compound; space group; case; functional; remark; net spin on the atom (in its Voronoi cell) [electrons]
diamond cubic Si; Fd-3m; Tl on Si's site, charge 0, spin 1/2, about C3v symmetry, nucleus: Si with 4 Si at 2.33 to 2.36 Å, 2.33 Å from the atom with the most spin, mean of 3 alike; r2SCAN on HSE06 geometries; probably depends on the cell's size; 0.016
4H-SiC; P63mc; nearest-neighbor V(C)–P(C) pair, 4H polytype, charge +2, spin 1/2, on the quasi-cubic site of C and the quasi-cubic site of C, about C1 symmetry, nucleus: C with 4 Si at 1.85 to 1.90 Å, 3.68 Å from the atom with the most spin, mean of 2 alike; r2SCAN on HSE06 geometries; -; 0.029